Calculated properties

When an O atom (bonded to 2 In, 1 Ga and 1 Zn; to 2 In and 2 Zn without the defect; 2.20 Å from the defect) at an O vacancy (charge 0; the missing O was bonded to 2 In and 1 Ga; nearest metals In at 1.7 Å, In at 1.8 Å, Ga at 2.2 Å, Ga at 2.9 Å and In at 3.4 Å) in low-density a-InGaZnO₄ model with ρ = 5.24 g·cm⁻³ is calculated with r2SCAN (remark: such values missed their lab check; a learned potential made the glass), the C_Q(¹⁷O) is -2.38 MHz and the asymmetry parameter η of the electric field gradient tensor is 0.83.

When the reaction O-H* + Hf(OtBu)4 → O-Hf(OtBu)3* + tBuOH (Hf(OtBu)4 = tetrakis(tert-butoxo)hafnium) at a full inhibitor layer of bis(dimethylamino)dimethylsilane (bound by SiMe2(NMe2)2 + H* → SiC4H12N* + C2H7N; 2.1 per nm²), less one molecule per cell, on OH-terminated amorphous SiO₂ (4.1 OH nm⁻²) (1.45 nm² of surface per supercell) is calculated with rev-vdW-DF2//r²SCAN+rVV10 (remark: not checked against measurements; one patch of a glass that a learned potential made; the reference layer relaxed to a lower form; the slab has a lower form), the transition-state energy relative to the separated reactants is -0.22 eV, the reaction energy before product desorption, relative to the separated reactants is -0.54 eV and the E(separated products) − E(separated reactants) is -0.42 eV.